| Formula | Symmetry | System | Functional | Remark | Mean electron effective mass [m_e] | experiment |
|---|---|---|---|---|---|---|
| wurtzite BP | - | - | GGA-PBE | - | 0.35 | BP (zincblende, F-43m): electron mass = 0.67 m_e (300 K) |
| orthorhombic CuGaPCl | I2_12_12_1 | under biaxial strain of -0.5% in the (001) plane | GGA-PBE | - | 0.18 | - |
| trigonal Ca3SiS | P3m1 | - | WC | - | 0.41 | - |
| tetragonal InGa2AlAs4 (indium gallium aluminum arsenide) | P-4m2 | uniaxially strained by -1.2% along [100] | GGA-PBEsol | - | 0.03 | - |
| SrAl2HfO6 | P4/mmm | at 1.5 GPa | GGA-PBE | - | 0.59 | - |
| orthorhombic LiH2OCl | Cmcm | - | r²SCAN | - | 0.47 | - |
| KLiTe | P4/nmm | +3% biaxial strain in the (001) plane, other dimensions held | GGA-PBEsol | - | 0.24 | - |
| hexagonal In2SeS | P-6m2 | - | r2SCAN+D3(BJ) | - | 0.15 | - |
| In2PCl | P-6m2 | - | GGA-PBE | doubtful | 0.65 | - |
| trigonal MgZn3S2Se2 | P3m1 | uniaxially strained by +1% along [1-100] | GGA-PBEsol | - | 0.15 | - |
| hexagonal Mo2SSe3 | P-6m2 | - | GFN1-xTB (tight binding) | doubtful: it relaxed to a cell whose proportions differ from the given one's by over 8% | 1.36 | - |
| rhombohedral KNbO3 | - | - | GGA-PBEsol | - | 0.65 | - |
| monoclinic Mg3Hg3Se5S | Cm | - | GGA-PBE | - | 0.05 | - |
| quartz-type GaAsO4 | - | under biaxial strain of +2% in the (0001) plane | GGA-PBE | - | 0.45 | - |
| orthorhombic AlB3N3P | Imm2 | - | GFN1-xTB (tight binding) | - | 0.86 | - |
| orthorhombic NaInS2 (sodium indium sulfide) | Pna2_1 | - | GGA-PBEsol | - | 0.28 | - |
| orthorhombic Ba5P4 (barium phosphide) | Pnma | uniaxially strained by +1.6% along [001] | r²SCAN | doubtful | 1.73 | - |
| Rb2AgInCl6 double perovskite | - | - | mBJ | - | 0.41 | - |
| monoclinic LiNbO3 (lithium niobium oxide) | C2/m | under biaxial strain of -1.5% in the (010) plane | GGA-PBE | doubtful | 3.68 | - |
| moissanite-6H (SiC) | - | uniaxially strained by +0.5% along [11-20] | WC | doubtful: the k-points may have missed a band edge, or a crossing of bands | 0.50 | unstrained SiC (6H, P63mc): electron mass = 0.69 m_e |
| rhombohedral InAlP2 (indium aluminum phosphide) | R3m | +2.4% strain along [11-20], no Poisson relaxation | r2SCAN+rVV10 | - | 0.37 | - |
| rhombohedral GaAsP2Te6 | R3 | - | rVV10 | doubtful: the gap is so narrow that the bands may be inverted | 0.29 | - |
| monoclinic Pb3ZnO4 (lead zinc oxide) | Cm | - | rev-vdW-DF2 | - | 0.59 | - |
| cubic Sb2O3 | - | +1% (001) biaxial strain, out-of-plane dimension fixed | rev-vdW-DF2 | - | 0.58 | - |
| Al4Te2SeS | P3m1 | +1% uniaxial strain along [1-100] | PBE+D3(BJ) | - | 0.43 | - |
| tetragonal BaPbSn2O6 (barium lead tin oxide) | P4/mmm | P = 10 GPa | TPSS | - | 0.27 | - |
| GaAlSb2 | P3m1 | +1.5% uniaxial strain along [11-20] | PBE+D3 | - | 0.04 | - |
| Rb2Ni3S4 | Fmmm | -2.25% uniaxial strain along [010], other dimensions held | LAK | - | 1.05 | - |
| HfZrO4 | Pc | at 10 GPa | mBJ | doubtful | 2.07 | - |
| orthorhombic ScPb2NbO6 (scandium lead niobium oxide) | Pmm2 | - | GGA-PBEsol | doubtful | 0.90 | - |
| monoclinic Ge2COS | Cc | under biaxial strain of -1.5% in the (001) plane | GGA-PBEsol | - | 0.37 | - |
| SnSi4C5 | R3m | +3% biaxial strain in the (0001) plane | WC | - | 0.36 | - |